organosilicate glass (SiCOH) with one methyl group to each Si (modelled as Si22C22O33H66), one CO molecule
functional: rev-vdW-DF2 on r²SCAN+rVV10 geometries
remark: not checked against measurements; the glass is a bond-switching model; may be too low, as a cell with no path isn't counted; in some cells a lower path may be missing, or the top is approximate, as no saddle converged, or what the saddle joins is unconfirmed
barrier to permeation (highest point of the easiest path through the glass, relative to the free gas, median over 4 cells): 0.23 eV
barrier to diffusion (highest point of the easiest path through the glass, relative to the lowest site, median over 4 cells): 0.45 eV

substitutional Sn on an Ga site with added H near the amorphous HfO2/amorphous InGaZnO4 interface, 6.2 Å deep in a-InGaZnO4, measured from interface 1
functional: r²SCAN
remark: one site in one model; shallow levels aren't counted
stable charge across the gap of amorphous InGaZnO4: 2 e